Simulation summary

Within rev-vdW-DF2, a (10-11) slab of Ir3Sn4 in R-3m, No. 166 (7.1 Å film) (remark: doubtful: it includes the strain energy of another functional's geometry) is found to have a specific surface energy of 1.1 J/m².

Within DFT-PBEsol, Zr2TiIr2In3 in Amm2 is found to have a formation energy per atom of -0.6 eV/atom.

Sc2Rh4Pt2B in I4/mmm, No. 139 was studied in DFT-r2SCAN, where its density of electronic states g(E) within roughly 0.2 eV on either side of the Fermi level equals 0.705 states/eV per atom.

The (110) surface of BaInTaO5 in C2/c (11.0 Å film) was studied in DFT-r2SCAN, where its specific surface energy equals 0.8 J/m².

Ti4BiSb3 in R3 was studied in PET-MAD-S 1.6 (machine-learned potential), where its Voigt–Reuss–Hill shear modulus equals 49.51 GPa, its E_VRH equals 126.0 GPa, its highest phonon frequency at q = 0 for the cell used in the calculation equals 237.7 cm-1, its ΔE_mix vs. P213 TiBi and P213 TiSb equals 9.060 meV per atom, its Poisson's ratio from the Hill-averaged bulk and shear moduli equals 0.272 and its vL (polycrystal) equals 4.494 km/s.

FeRhPd in P4/nmm, No. 129 was studied in DFT (LDA), where its density of electronic states g(E) within roughly 0.2 eV on either side of the Fermi level equals 1.100 states/eV per atom, its spin polarization P close to the Fermi level equals 2.30 % and its maximum local spin moment equals 2.741 Bohr magnetons.

Within r²SCAN+D3(BJ), the (010) surface of K4ThO4 in C2/m (3.7 Å film) is found to have a CBM depth below vacuum of 1.0 eV.

Within DFT-PBEsol, Ga substituting for Cu (site 1 of 2) in CuPtF6 in P-1 (1 in 6) is found to have a total spin magnetic moment of the cell of 4 Bohr magnetons and a maximum local spin moment of 0.599 Bohr magnetons.

A (010) slab of PdNi2P in Cmcm, No. 63 (8.3 Å film) was studied in HSE03, where its density of electronic states g(E) within roughly 0.2 eV on either side of the Fermi level equals 0.375 states/eV per atom.

CuMnZrS4 in Imma, No. 74 was studied in DFT-r2SCAN, where its lattice parameter along the a axis equals 7.275 Å, its lattice constant b equals 7.310 Å and its c-axis lattice parameter equals 10.12 Å.

Within DFT-r2SCAN, a (001) slab of GeTe2 in C2/c, No. 15 (14.4 Å film) is found to have a ⟨dNN⟩ of 2.606 Å, a distance between the top and bottom atomic planes of the slab of 12.39 Å and a minimum nearest-neighbour distance of 2.584 Å.

Within PET-MAD-S 1.6 (machine-learned potential), Ba2Sr6Mg in Immm is found to have a polycrystalline transverse sound velocity of 1.525 km/s and a Debye temperature (elastic) of 134.9 K.

Within N12, a (0001) slab of Ti6Ta2Mo in P-3, No. 147 (11.2 Å film) (remark: doubtful: the cells may differ in a second way, such as a distortion that only some of them made, so their differences needn't come from the stated change) is found to have a density of electronic states g(E) within roughly 0.2 eV on either side of the Fermi level of 1.687 states/eV per atom.

A (100) slab of CoGaGe in P4/nmm, No. 129 (11.8 Å film) was studied in DFT (LDA), where its work function equals 4.9 eV.

NbOBr2 in P-1 was studied in DFT (LDA), where its electron effective mass m* equals 0.80 m_0.

Nb2Sn4S6Se5Cl in Cm (close pair) was studied in r²SCAN+D3(BJ) (remark: doubtful: the average over energy may be far from the value at the Fermi level itself, and can even change the other way), where its density of electronic states g(E) within roughly 0.4 eV on either side of the Fermi level equals 0.161 states/eV per atom.

Within mTASK, Mg2SiO4 in Fd-3m, No. 227 is found to have a theoretical largest eigenvalue gap in the neighborhood of the Fermi level of 7.902 eV and a theoretical highest occupied to lowest unoccupied eigenvalue gap of 7.902 eV. As measured, Mg2SiO4 (forsterite, Pnma) has a band gap of 8.4 eV (single crystal).

Within PET-OMAD-S (machine-learned potential), CaHf4Zn5 in P4/mmm, No. 123 is found to have an elastic stiffness constant C44 of 63.73 GPa, a Poisson's ratio from the Hill-averaged bulk and shear moduli of 0.318, a vL (polycrystal) of 3.833 km/s, a polycrystalline transverse sound velocity of 1.981 km/s and a Debye temperature (elastic) of 250.5 K.

Within HSEsol, RuWO5 in Pmma, No. 51 is found to have a density of electronic states g(E) within roughly 0.4 eV on either side of the Fermi level of 0.127 states/eV per atom.

Within vdW-DF3-opt2, a (100) slab of TiNbSb in I4mm, No. 107 (3.5 Å film) is found to have a density of electronic states g(E) within roughly 0.2 eV on either side of the Fermi level of 1.122 states/eV per atom.

ScGeTe4 in Cmc21 was studied in rev-vdW-DF2, where its volume equals 29 Å^3/atom.

An I atom occupying a Se lattice site in Pd5Se2 in P-1, No. 2 (1 in 8) was studied in DFT-HSE06 (remark: doubtful: it includes the strain energy of another functional's geometry), where its energy of substitution equals 1.1 eV.

Ti2SiGe3 in C222, No. 21 was studied in DFT-r2SCAN, where its lattice parameter along the a axis equals 4.973 Å, its lattice constant b equals 8.515 Å and its c-axis lattice parameter equals 8.701 Å.

The (100) surface of IrB in Cmcm (8.1 Å film) was studied in DFT (LDA), where its theoretical band gap Eg equals 0.0 eV.